{"formula": "Na2Sr3P4", "sg": "P21/c", "xc": "Boltzmann equation in r2SCAN+rVV10", "share of the lattice thermal conductivity that is tunnelling between modes at 300 K by the Boltzmann equation in r2SCAN [%]": 11.68, "ratio of the best direction's lattice thermal conductivity to the worst's at 300 K by the Boltzmann equation in r2SCAN": 1.18, "lattice thermal conductivity in its worst direction at 300 K by the Boltzmann equation in r2SCAN [W/(m K)]": 2.02, "mean width of the phonons, as a share of their frequency, at 300 K by the Boltzmann equation in r2SCAN [%]": 1.81, "mean lattice thermal conductivity at 300 K by the Boltzmann equation in r2SCAN [W/(m K)]": 2.20}
{"formula": "chalcopyrite copper gallium diselenide", "xc": "Boltzmann equation in r2SCAN", "share of the lattice thermal conductivity that is tunnelling between modes at 300 K by the Boltzmann equation in r2SCAN [%]": 2.00, "ratio of the best direction's lattice thermal conductivity to the worst's at 300 K by the Boltzmann equation in r2SCAN": 1.09, "lattice thermal conductivity in its worst direction at 300 K by the Boltzmann equation in r2SCAN [W/(m K)]": 8.08, "mean width of the phonons, as a share of their frequency, at 300 K by the Boltzmann equation in r2SCAN [%]": 1.70, "mean lattice thermal conductivity in r2SCAN at 300 K [W/(m K)]": 8.32}
{"formula": "SiTe", "sg": "Cmc21", "xc": "Boltzmann equation in r2SCAN+rVV10", "share of the lattice thermal conductivity that is tunnelling between modes at 300 K by the Boltzmann equation in r2SCAN [%]": 0.25, "ratio of the best direction's lattice thermal conductivity to the worst's at 300 K by the Boltzmann equation in r2SCAN": 8.81, "lattice thermal conductivity in its worst direction at 300 K by the Boltzmann equation in r2SCAN [W/(m K)]": 1.58, "mean width of the phonons, as a share of their frequency, at 300 K by the Boltzmann equation in r2SCAN [%]": 0.77, "mean lattice thermal conductivity in r2SCAN with dispersion forces at 300 K [W/(m K)]": 9.56}
{"formula": "InScS3", "sg": "#36", "xc": "Boltzmann equation in r2SCAN+rVV10", "share of the lattice thermal conductivity that is tunnelling between modes at 300 K by the Boltzmann equation in r2SCAN [%]": 2.39, "ratio of the best direction's lattice thermal conductivity to the worst's at 300 K by the Boltzmann equation in r2SCAN": 5.67, "lattice thermal conductivity in its worst direction at 300 K by the Boltzmann equation in r2SCAN [W/(m K)]": 1.36, "mean width of the phonons, as a share of their frequency, at 300 K by the Boltzmann equation in r2SCAN [%]": 1.81, "mean lattice thermal conductivity at 300 K by the Boltzmann equation in r2SCAN [W/(m K)]": 4.91}
{"formula": "Ga2Sr3P4", "sg": "#15", "xc": "Boltzmann equation in r2SCAN+rVV10", "share of the lattice thermal conductivity that is tunnelling between modes at 300 K by the Boltzmann equation in r2SCAN [%]": 6.72, "ratio of the best direction's lattice thermal conductivity to the worst's at 300 K by the Boltzmann equation in r2SCAN": 1.27, "lattice thermal conductivity in its worst direction at 300 K by the Boltzmann equation in r2SCAN [W/(m K)]": 2.26, "mean width of the phonons, as a share of their frequency, at 300 K by the Boltzmann equation in r2SCAN [%]": 1.58, "mean lattice thermal conductivity at 300 K by the Boltzmann equation in r2SCAN [W/(m K)]": 2.62}
{"formula": "AlSiO3", "sg": "#162", "xc": "Boltzmann equation in r2SCAN", "share of the lattice thermal conductivity that is tunnelling between modes at 300 K by the Boltzmann equation in r2SCAN [%]": 1.00, "ratio of the best direction's lattice thermal conductivity to the worst's at 300 K by the Boltzmann equation in r2SCAN": 1.50, "lattice thermal conductivity in its worst direction at 300 K by the Boltzmann equation in r2SCAN [W/(m K)]": 45.59, "mean width of the phonons, as a share of their frequency, at 300 K by the Boltzmann equation in r2SCAN [%]": 0.50, "mean lattice thermal conductivity at 300 K by the Boltzmann equation in r2SCAN [W/(m K)]": 60.87, "mean lattice thermal conductivity in r2SCAN at 300 K in grains of 20 nm [W/(m K)]": 12.7}
{"formula": "Cu2AgSbS4", "sg": "#121", "xc": "Boltzmann equation in r2SCAN", "share of the lattice thermal conductivity that is tunnelling between modes at 300 K by the Boltzmann equation in r2SCAN [%]": 8.96, "mean width of the phonons, as a share of their frequency, in r2SCAN at 300 K [%]": 3.3}
{"formula": "AlZn2AgS4", "sg": "#121", "xc": "Boltzmann equation in r2SCAN+rVV10", "share of the lattice thermal conductivity that is tunnelling between modes at 300 K by the Boltzmann equation in r2SCAN [%]": 2.70, "ratio of the best direction's lattice thermal conductivity to the worst's at 300 K by the Boltzmann equation in r2SCAN": 1.38, "lattice thermal conductivity in its worst direction at 300 K by the Boltzmann equation in r2SCAN [W/(m K)]": 3.45, "mean width of the phonons, as a share of their frequency, at 300 K by the Boltzmann equation in r2SCAN [%]": 1.87, "mean lattice thermal conductivity in r2SCAN with dispersion forces at 300 K [W/(m K)]": 4.3}